First-principles data

With ωB97M-V//ωB97X-D3(BJ), we obtain for gaseous StBu (name: tert-butanethiyl radical) (remark: not checked against measurements) a vertical ionization energy of 8.82 eV, an adiabatic ionization energy (the cation is rearranged) of 6.30 eV, a vertical electron affinity of 1.96 eV and an anion vertical detachment energy of 2.08 eV.
With r2SCAN-D4//ωB97X-D3(BJ), we obtain for gaseous MoCp2(OMe) (name: bis(cyclopentadienyl)(methoxo)molybdenum) (remark: not checked against measurements) a vertical ionization energy of 5.99 eV, an adiabatic ionization energy of 5.49 eV, a vertical electron affinity of 0.42 eV, an adiabatic electron affinity of 0.78 eV and an anion vertical detachment energy of 0.98 eV.
Calculations on gaseous InMe(NMe3) (name: methyl(trimethylamine)indium) with B2GP-PLYP-D3(BJ)//ωB97X-D3(BJ) (remark: not checked against measurements) yield a vertical ionization energy of 6.64 eV and an adiabatic ionization energy of 6.35 eV.
Calculations on gaseous Mo(CO)5(PH3) (name: pentacarbonyl(phosphine)molybdenum) with r2SCAN-D4//ωB97X-D3(BJ) (remark: not checked against measurements) yield a vertical ionization energy of 8.24 eV, an adiabatic ionization energy of 8.02 eV and a vertical electron affinity of 0.47 eV.
Calculations on gaseous TeCl (name: tellurium monochloride) with PBE0-D3(BJ)//ωB97X-D3(BJ) (remark: not checked against measurements) yield a vertical ionization energy of 8.88 eV, an adiabatic ionization energy of 8.83 eV, a vertical electron affinity of 2.13 eV and an anion vertical detachment energy of 2.32 eV.
With CCSD(T)//ωB97X-D3(BJ), we obtain for gaseous IrCl2Br (name: bromodichloroiridium) (remark: not checked against measurements) a vertical ionization energy of 9.53 eV and a vertical electron affinity of 3.21 eV.
With PBE0-D3(BJ)//ωB97X-D3(BJ), we obtain for gaseous CuHF (name: fluorohydridocopper) (remark: not checked against measurements) a vertical ionization energy of 11.98 eV, an adiabatic ionization energy (the cation is rearranged) of 7.26 eV, a vertical electron affinity of 2.82 eV, an adiabatic electron affinity of 2.86 eV and an anion vertical detachment energy of 2.97 eV.
Calculations on gaseous Si(CF3)Cl (name: chloro(trifluoromethyl)silicon) with ωB97M-V//ωB97X-D3(BJ) (remark: not checked against measurements) yield a vertical ionization energy of 10.00 eV, an adiabatic ionization energy of 9.52 eV, a vertical electron affinity of 1.40 eV and an anion vertical detachment energy of 1.84 eV.
Calculations on gaseous RhHCl (name: chlorohydridorhodium) with r2SCAN-D4//ωB97X-D3(BJ) (remark: not checked against measurements) yield a vertical ionization energy of 9.15 eV, an adiabatic ionization energy (the cation is rearranged) of 8.33 eV, a vertical electron affinity of 1.63 eV and an adiabatic electron affinity of 2.15 eV.
With ωB97M-V//ωB97X-D3(BJ), we obtain for gaseous Si(nPr)F3 (name: trifluoro(propyl)silane) (remark: not checked against measurements) a vertical ionization energy of 11.72 eV and an adiabatic ionization energy of 10.58 eV.
With PBE0-D3(BJ)//ωB97X-D3(BJ), we obtain for gaseous Ti(iPr)Cl3 (name: trichloro(isopropyl)titanium) (remark: not checked against measurements) a vertical ionization energy of 9.42 eV, an adiabatic ionization energy of 8.66 eV, a vertical electron affinity of 1.66 eV, an adiabatic electron affinity of 2.16 eV and an anion vertical detachment energy of 2.54 eV.
Calculations on gaseous Zr(CH2tBu)Cl3 (name: trichloro(neopentyl)zirconium) with ωB97M-V//ωB97X-D3(BJ) (remark: not checked against measurements) yield a vertical ionization energy of 9.60 eV, an adiabatic ionization energy (the cation is rearranged) of 8.70 eV, a vertical electron affinity of 0.75 eV, an adiabatic electron affinity of 1.30 eV and an anion vertical detachment energy of 1.80 eV.
Calculations on gaseous InCl2(NEtMe) (name: dichloro(ethylmethylamido)indium) with PBE0-D3(BJ)//ωB97X-D3(BJ) (remark: not checked against measurements) yield a vertical ionization energy of 8.31 eV, a vertical electron affinity of 0.41 eV, an adiabatic electron affinity of 1.81 eV and an anion vertical detachment energy of 2.60 eV.
Calculations on gaseous SnMe3(NH2) (name: amidotrimethyltin) with CCSD(T)//ωB97X-D3(BJ) (remark: not checked against measurements) yield a vertical ionization energy of 8.92 eV and an adiabatic ionization energy of 8.23 eV.
With PBE0-D3(BJ)//ωB97X-D3(BJ), we obtain for gaseous B(allyl)Cl2 (name: (allyl)dichloroborane) (remark: not checked against measurements) a vertical ionization energy of 9.61 eV, an adiabatic ionization energy of 9.13 eV, an adiabatic electron affinity of 0.52 eV and an anion vertical detachment energy of 2.70 eV.
Calculations on gaseous Mo(C4H6) (name: (butadiene)molybdenum) with CCSD(T)//ωB97X-D3(BJ) (remark: not checked against measurements; a ground state's spin is unsure) yield a vertical ionization energy of 6.07 eV, an adiabatic ionization energy of 5.79 eV, a vertical electron affinity of 0.69 eV, an adiabatic electron affinity of 0.70 eV and an anion vertical detachment energy of 0.80 eV.